{"formula": "anti-Th3P4-type Yb₄As₃", "case": "neutral As-site vacancy, 28-atom simulation cell", "xc": "HSE06", "density of states within about 0.4 eV of the Fermi energy [states/eV per atom]": 0.269}
{"formula": "Si₁₁C", "sg": "P-4m2, no. 115", "xc": "optB88-vdW", "density of states within about 0.4 eV of the Fermi energy [states/eV per atom]": 0.054}
{"formula": "D022 NbPd₃", "case": "Sc-for-Pd substitution (site 1 of 2), 1 of 27 replaced", "xc": "r²SCAN+SOC", "density of states within about 0.4 eV of the Fermi energy [states/eV per atom]": 0.537}
{"formula": "barium scandium niobium oxide (Ba₃ScNb₂O₉)", "sg": "P-3m1, no. 164", "case": "neutral Sc-on-Nb antisite defect, 45-atom simulation cell", "xc": "AM05", "remark": "doubtful: the average over energy may be far from the value at the Fermi level itself, and can even change the other way", "density of states within about 0.4 eV of the Fermi energy [states/eV per atom]": 0.146}
{"formula": "intermetallic WFe₄Al", "sg": "F-43m, no. 216", "case": "neutral Al-on-W antisite defect, 24-atom simulation cell", "xc": "SCAN", "density of states within about 0.4 eV of the Fermi energy [states/eV per atom]": 0.620, "spin polarisation in the vicinity of the Fermi level [%]": -4.41, "total magnetic moment per cell [Bohr magnetons]": 30.33, "maximum atom-resolved spin moment [Bohr magnetons]": 2.121}
{"formula": "intermetallic Pd₅In", "sg": "R32, no. 155", "case": "neutral In-site vacancy, 24-atom simulation cell", "xc": "rev-vdW-DF2", "density of states within about 0.4 eV of the Fermi energy [states/eV per atom]": 1.391}
{"formula": "intermetallic TiCoAl₂", "sg": "P4/mmm, no. 123", "case": "neutral Co-on-Ti antisite defect, 32-atom simulation cell", "xc": "GGA-PBEsol", "density of states within about 0.4 eV of the Fermi energy [states/eV per atom]": 0.750, "spin polarisation in the vicinity of the Fermi level [%]": -1.39, "total magnetic moment per cell [Bohr magnetons]": 1.569, "maximum atom-resolved spin moment [Bohr magnetons]": 1.118}
{"formula": "intermetallic CaMg₂Pd₉", "sg": "P4/mmm, no. 123", "case": "Pb-for-Mg substitution, 1 of 4 replaced", "xc": "GGA-PBEsol", "density of states within about 0.4 eV of the Fermi energy [states/eV per atom]": 0.801}
{"formula": "SnZr2MoS8", "sg": "C2/m", "case": "neutral Zr interstitial, 24-atom cell", "xc": "r²SCAN", "density of states within about 0.4 eV of the Fermi energy [states/eV per atom]": 0.399}
{"formula": "Cu3Au-type MnPt₃", "case": "Ir-for-Pt substitution, 1 of 24 replaced", "xc": "r²SCAN", "density of states within about 0.4 eV of the Fermi energy [states/eV per atom]": 0.695, "spin polarisation in the vicinity of the Fermi level [%]": 14.13, "maximum atom-resolved spin moment [Bohr magnetons]": 4.127}
{"formula": "Sc5PS4", "sg": "Immm", "case": "neutral S interstitial, 30-atom cell", "xc": "GGA-PBEsol", "density of states within about 0.4 eV of the Fermi energy [states/eV per atom]": 0.427}
{"formula": "Ta₃MoAsP₃", "sg": "Amm2, no. 38", "case": "neutral interstitial As, 24-atom simulation cell", "xc": "r²SCAN", "remark": "doubtful: the average over energy may be far from the value at the Fermi level itself, and can even change the other way", "density of states within about 0.4 eV of the Fermi energy [states/eV per atom]": 0.377}
{"formula": "Y8GaSb3Te4", "sg": "R-3m", "case": "Sn substituting for Sb, 1 in 6", "xc": "GGA-PBEsol", "density of states within about 0.4 eV of the Fermi energy [states/eV per atom]": 0.318}
{"formula": "yttrium osmium silicide (YOs₂Si₂)", "sg": "I4/mmm, no. 139", "xc": "BEEF-vdW", "density of states within about 0.4 eV of the Fermi energy [states/eV per atom]": 0.548}
{"formula": "intermetallic Ti₃InAl₂", "sg": "P4/mmm, no. 123", "case": "Nb-for-Ti substitution (next to 8 Al and 4 Ti), 1 of 12 replaced", "xc": "TM", "density of states within about 0.4 eV of the Fermi energy [states/eV per atom]": 0.812}
{"formula": "intermetallic CaMg₄Au₂", "sg": "P4₂/mnm, no. 136", "case": "Na-for-Ca substitution, 1 of 4 replaced", "xc": "TM", "density of states within about 0.4 eV of the Fermi energy [states/eV per atom]": 0.385}
{"formula": "NbCo4Ni", "sg": "F-43m", "case": "neutral Nb-on-Ni antisite, 24-atom cell", "xc": "vdW-DF-C09", "density of states within about 0.4 eV of the Fermi energy [states/eV per atom]": 1.518, "spin polarisation in the vicinity of the Fermi level [%]": -35.79, "maximum atom-resolved spin moment [Bohr magnetons]": 0.791}
{"formula": "Ba2Au2SnAs", "sg": "P-6m2", "case": "Zn substituting for As, 1 in 4", "xc": "r²SCAN+SOC", "density of states within about 0.4 eV of the Fermi energy [states/eV per atom]": 0.475}
{"formula": "samarium ruthenium germanide (SmRuGe)", "sg": "P4/nmm, no. 129", "xc": "HSE06", "density of states within about 0.4 eV of the Fermi energy [states/eV per atom]": 0.388, "spin polarisation in the vicinity of the Fermi level [%]": 59.01, "maximum atom-resolved spin moment [Bohr magnetons]": 5.862}
{"formula": "α-Sn", "sg": "Fd-3m", "xc": "vdW-DF-cx", "density of states within about 0.4 eV of the Fermi energy [states/eV per atom]": 0.084}
{"formula": "SnGeIn4Se8", "sg": "R3m", "case": "neutral In-on-Se antisite (next to 1 Ge and 3 In), 28-atom cell", "xc": "optB88-vdW", "density of states within about 0.4 eV of the Fermi energy [states/eV per atom]": 0.285}
{"formula": "intermetallic Mo₂Rh₅Co", "sg": "Amm2, no. 38", "xc": "GGA-PBEsol", "density of states within about 0.4 eV of the Fermi energy [states/eV per atom]": 0.817, "spin polarisation in the vicinity of the Fermi level [%]": 0.89, "maximum atom-resolved spin moment [Bohr magnetons]": 0.692}
{"formula": "GeSi6C", "sg": "Pmm2", "case": "neutral C vacancy, 32-atom cell", "xc": "rev-vdW-DF2", "density of states within about 0.4 eV of the Fermi energy [states/eV per atom]": 0.174}
{"formula": "LaRuCoB2", "sg": "I-4m2", "case": "neutral B vacancy, 25-atom cell", "xc": "GGA-PBEsol", "density of states within about 0.4 eV of the Fermi energy [states/eV per atom]": 0.629}